Computed values

SevenNet-l3i5 (machine-learned potential) run on CaCuNiGa2 (I-4m2) finished: average volume per atom = 18 A^3/atom
DFT (PBEsol) run on ZnMgSr (P4/nmm, no. 129) finished: average volume per atom = 27 A^3/atom
BEEF-vdW run on ScAs3Se2Te4 (R3m, no. 160) finished: average volume per atom = 28 A^3/atom
DFT (PBEsol) run on GaAuZr2 (P4/mmm, no. 123) finished: orientation-averaged ρλ product = 9.711 10⁻¹⁶ Ω m², product of resistivity and electron mean free path in the ab plane = 7.634 10⁻¹⁶ Ω m², bulk resistivity × MFP, c direction = 21.31 10⁻¹⁶ Ω m², νH = 0.332, polycrystalline longitudinal sound velocity = 4.408 km s⁻¹, transverse acoustic velocity vT in polycrystalline form = 2.209 km s⁻¹
MS2 run on NaLaSe2 (R-3m) finished: direction-averaged hole mass mh (harmonic mean) = 1.229 m_0
EAM (force field) run on Au2AgPd6Mg3 (C2/m, no. 12) finished: Debye temperature from elastic constants = 229.4 K
DFT (r2SCAN) run on TaHf2CN (R3m, no. 160) finished: E_f = -1.2 eV per atom
SevenNet-l3i5 (machine-learned potential) run on K2ZnPbO4 (P2/m) finished: G_Hill = 26.09 GPa, E_Hill = 69.76 GPa, νH = 0.337, polycrystalline longitudinal sound velocity = 4.293 km s⁻¹, transverse acoustic velocity vT in polycrystalline form = 2.129 km s⁻¹, Debye temperature from elastic constants = 288.7 K
DFT (PBEsol) run on Sn3Cu2Sc (P6/mmm, no. 191), on the lattice of ScCu2Al3 finished: average DOS within approximately ±0.2 eV of the Fermi level = 0.456 states/eV per atom
DD-RSH-CAM run on Al2GaScN4 (Pmm2, no. 25), -1% biaxial strain in the (001) plane finished: calculated bandgap = 4.5 eV
rVV10 run on PtTeF2 (P2_1/m, no. 11) finished: calculated minimum vertical band gap = 1.152 eV
MACE-MPA-0 (machine-learned potential) run on FeB-type titanium monosilicide finished: E_f = -0.8 eV per atom [experiment: formation enthalpy -39.2 kcal/mol (orthorhombic)]
hybrid DFT (HSE06) run on MgIrZn2 (P4/mmm) finished: elastic constant C13 = 100.5 GPa, elastic constant C33 = 174.6 GPa, elastic constant C44 = 74.70 GPa, νH = 0.314, polycrystalline longitudinal sound velocity = 4.465 km s⁻¹, transverse acoustic velocity vT in polycrystalline form = 2.325 km s⁻¹
PET-OMAD-S (machine-learned potential) run on PbSi5C6 (Pmm2, no. 25) finished: G_Hill = 138.5 GPa, E_Hill = 335.1 GPa, νH = 0.209, polycrystalline longitudinal sound velocity = 8.599 km s⁻¹, transverse acoustic velocity vT in polycrystalline form = 5.213 km s⁻¹, Debye temperature from elastic constants = 762.3 K
r2SCAN+rVV10 run on Sr2Ni2Ru2Si3Ge (C2), +0.75% biaxial strain in the (001) plane finished: average volume per atom = 18 A^3/atom
DFT (PBEsol) run on K4GaI5 (I4) finished: E_f = -1.4 eV per atom
DFT (r2SCAN) run on MoYRa2O6 (Fm-3m, no. 225), -0.75% biaxial strain in the (001) plane finished: ρ = 8.083 g/cm^3, ⟨dNN⟩ = 2.199 Å, min. Ra–1NN distance = 2.977 Å, longest Ra bond length in the first coordination shell = 2.995 Å, ε⊥ (normal to the (001) plane) = 0.450 %
PET-OMat-S (machine-learned potential) run on Fe2BaSbAs (I4mm, no. 107), on the lattice of BaMn2SbAs (remark: without LO-TO splitting) finished: highest-frequency Γ mode without LO–TO splitting = 273 1/cm
DFT (r2SCAN) run on Ni4Co4AsP3 (I4mm, no. 107), at 2.5 GPa (remark: without LO-TO splitting) finished: highest-frequency Γ mode without LO–TO splitting = 480 1/cm
PBEsol+D3(BJ) run on CsCP (R3m, no. 160) finished: me* = 1.21 m_0
DFT (PBEsol) run on GaCu5 (Cmmm, no. 65), +2% biaxial strain in the (001) plane, other dimensions held (remark: without LO-TO splitting) finished: highest-frequency Γ mode without LO–TO splitting = 221 1/cm
DFT (PBEsol) run on Li2MgGeSe2S2 (C2) (remark: doubtful) finished: me* = 0.71 m_0
DFT (PBEsol) run on ZnMn3S2Te2 (Pm, no. 6), +1.2% shear strain between [001] and [010] finished: frequency of the highest optical mode at Γ in the computed cell = 337.2 1/cm, maximum atom-resolved spin moment = 4.010 Bohr magnetons, energy relative to the unstrained structure = 0.068 meV atom⁻¹, stress in shear = 0.080 GPa
DFT (PBEsol) run on CaLi4Sb2 (R-3m, no. 166) finished: Debye temperature from elastic constants = 335.9 K